* the reaction Al(N(CH3)2)(acac)* → Al(N(CH3)2)* + acac* on Al-terminated NiAl(100), acac: acetylacetonate: harmonic transition-state theory on rev-vdW-DF2 (remark: this method missed its lab check on barriers) log10(k$_{f}$/s⁻¹) at 200 °C 3.2, log10(k$_{f}$/s⁻¹) at 300 °C 5.1, log10(k$_{f}$/s⁻¹) at 400 °C 6.5, log10 of the backward rate constant in site⁻¹ s⁻¹ at 300 °C and unit coverages 6.1
* splitting of surface-bound HCOOH into surface-bound COOH and H on the ruthenium (10$\bar{1}$5) surface already carrying 1.8 cyclopentadienyl ligands per square nanometer, lateral cell area: 1.69 nm²: harmonic transition-state theory on RPBE//rev-vdW-DF2 (remark: no saddle, as the path falls straight to the products) log10(k$_{f}$/s⁻¹) at 200 °C 13.0, log10(k$_{f}$/s⁻¹) at 300 °C 13.1, log10(k$_{f}$/s⁻¹) at 400 °C 13.1, log10 of the backward rate constant in site⁻¹ s⁻¹ at 300 °C and unit coverages 6.4
* the reaction N2H4* → 2 NH2* on Mo(110) precovered with 1.7 C6H6 per nm², 1.75 nm² cell: harmonic transition-state theory on optB88-vdW//rev-vdW-DF2 (remark: the same calculation in rev-vdW-DF2 missed its lab check on clean surfaces' barriers) log10(k$_{f}$/s⁻¹) at 200 °C 12.2, log10(k$_{f}$/s⁻¹) at 300 °C 12.4, log10(k$_{f}$/s⁻¹) at 400 °C 12.6, log10 of the backward rate constant in site⁻¹ s⁻¹ at 300 °C and unit coverages -13.5
* the reaction IrCl(CO)3* + Al* → Ir(CO)3* + AlCl* on Ir(111) precovered with 11.6 Al per nm², 1.03 nm² cell: harmonic transition-state theory on rev-vdW-DF2 (remark: this method missed its lab check on clean surfaces' barriers; the surface itself rearranges; an adsorbed state may be short-lived; it may split as it lands; the layer rearranges into a higher form than its reference, and a lower one may exist; the barrier may be too high, as the path starts above the reactants' lowest state; the search may have missed a lower arrangement of the layer; the path may rise further; only an estimate, as no saddle converged; may be too fast, as any rise to the separated fragments isn't counted) log10 k$_{fwd}$ (s⁻¹ per site, unit coverages) at 200 °C -3.5, log10 k$_{fwd}$ (s⁻¹ per site, unit coverages) at 300 °C -0.6, log10 k$_{fwd}$ (s⁻¹ per site, unit coverages) at 400 °C 1.4